F-43m AlP containing 7.6×10²⁰ cm⁻³ of C_P defects (3.12% of P sites), periodic impurity array (q = 0), undoped r2SCAN latt. params., site sym. -43m by DFT-r2SCAN (remark: not checked against measurements) => mean C nearest-neighbour bond length 2.012 Å, displacement of the C atom from its ideal lattice site 0.00 Å, average distance from the original host atom to its nearest neighbors before substitution 2.372 Å